Computed values

Task: estimate the r²SCAN result for Ag2Al2SeS3 [C2].
Answer: cell volume per atom 22.0 A^3/atom

Q: What does LDA give for the (010) surface of Rh4NiZn [C2/m] (11.8 Å film)?
A: The E_vac − EF is 4.71 eV.

Task: estimate the PBEsol result for the (11-20) surface of palladium nickel indium antimonide (PdNi2InSb) [P3m1] (8.4 Å thick).
Answer: surface energy 1.20 J/m^2

Q: What does GW (G0W0@HSE06) give for a neutral In antisite on the Ga site (InGa) in indium gallium arsenide (InGaAs2) [P-4m2] (32-atom supercell)?
A: The computed largest spacing between adjacent energy levels near the Fermi level is 0.833 eV and the computed occupied-unoccupied gap is 0.833 eV.
Experimentally, Ga0.5In0.5As (alloy) has a band gap of 0.8 eV (polycrystal, 100 K, direct, n = 5e16 to 2.5e18 cm-3, photoconductivity).

Q: What does HSE06 give for a Cd substitutional on Co (CdCo) in L10 CoPt (1/16 substitution) (remark: doubtful: it includes the strain energy of another functional's geometry)?
A: The ΔE_sub is 0.01 eV.

Q: What does r²SCAN give for a two-dimensional crystal of niobium iron selenide (NbFeSe2) [P2_1/c] (thickness of 2 layers)?
A: The E_vac − EF is 4.71 eV.

Task: estimate the HISS result for a (100) slab of Ag2Sn intermetallic (roughly 7 Å in thickness, outermost Sn sites occupied by In).
Answer: computed electronic band gap 0.00 eV

Q: What does HSE06 give for the (11-20) surface of copper iron antimonide (CuFeSb) [R3m] (4.1 Å thick)?
A: The D(E) averaged from about 0.2 eV below to about 0.2 eV above EF is 0.162 states/eV per atom, the electron spin polarization in an energy window around EF is 47.43 % and the largest single-site spin moment (m_max) is 3.412 Bohr magnetons.

Task: estimate the rVV10 result for a two-dimensional crystal of niobium tin sulfide (NbSn2S6) [R-3] (thickness 1 layer) (remark: doubtful: the cells may differ in a second way, such as a distortion that only some of them made, so their differences needn't come from the stated change).
Answer: E_vac − EF 6.26 eV

Q: What does PBEsol give for K2TeIBr3 [Fmm2]?
A: The computed electronic band gap is 1.44 eV.

Q: What does r²SCAN give for Ca4Co3NiO4 [Fmmm] (remark: doubtful: it includes the strain energy of another functional's geometry)?
A: The formation energy is -1.46 eV per atom.

Q: What does PBEsol give for lithium thallium mercury telluride (LiTlHgTe2) [C2/m]?
A: The hole conductivity effective mass (directional harmonic mean) is 0.858 m_0.